Computed values

Crystal, Symmetry, Theory, Remark, Result
orthorhombic Ca2HgAsP, "Cmc2_1, No. 36", DD-r2SCANH with spin-orbit coupling, -, computed band gap 1.22 eV
ThNi5, P6/mmm, r2SCAN, -, vF (rms) 3.00 10⁵ m/s; difference in squared plasma frequency (majority spin minus minority spin) 1.3 eV²
cubic BaPtP, "P2_13, No. 198", "r2SCAN, for the best-conducting or the mean polarisation", above a zero of ε1 at 0.24 eV that is too damped to count, ħω_p of the lowest plasmon (most conductive polarisation or polarisation average) 12.40 eV
cubic LuPt2Zn, "Fm-3m, No. 225", r2SCAN, -, mean atomic volume 17.1 Å3/atom
tetragonal La2CuSb2, "P-4m2, No. 115", linear response in PBEsol, -, λep 0.23
rhombohedral SnNb2Se4, "R-3m, No. 166", r2SCAN+rVV10, the magnetic order is undecided, magnetization M 0.03 μ_B/atom
cubic La3Sb5O12, "I-43m, No. 217", r2SCAN, -, mean atomic volume 17.5 Å3/atom
tetragonal lithium zinc phosphide, "P4/nmm, No. 129", "r2SCAN, averaged at 300 K", -, average hole effective mass 0.37 m_0
monoclinic antimony chloride oxide, "C2/m, No. 12", HSE06, -, computed Eg (direct) 3.63 eV
monoclinic MgAlSiN3, "Cc, No. 9", r2SCAN, -, formation enthalpy -1.46 eV/atom
monoclinic Ta2MoH2, "C2/m, No. 12", PBEsol, -, magnetization M 0.00 μ_B/atom
monoclinic MgCuSn3P5, "C2, No. 5", HSE06, -, computed band gap 1.04 eV
orthorhombic TiRh, "Pnma, No. 62", r2SCAN, -, magnetization M 0.00 μ_B/atom
DySCl, Pmmn, r2SCAN+rVV10, 4f moments left out, magnetization M 0.00 μ_B/atom
cubic CsInF3, "Fm-3m, No. 225", r2SCAN+rVV10, -, density ρ 5.01 g cm⁻³; E_coh per atom 3.98 eV/atom
InAlO3, R-3, r2SCAN, -, electron density-of-states effective mass 0.31 m_0; effective electron mass mn* in the direction of lowest mass 0.28 m_0; electron effective mass in the heaviest direction 0.33 m_0; splitting between the lowest and next conduction bands at the conduction band minimum 3.24 eV; hole density-of-states effective mass 10.19 m_0; hole effective mass in the lightest direction 1.98 m_0